Computed values

bare Cu(111), FC6H4NH2 adsorbed, 0.88 nm² cell by r²SCAN+rVV10 => closest N···Cu contact, N of the molecule to Cu of the surface 2.19 Å, net Bader charge on the adsorbed molecule 0.04 e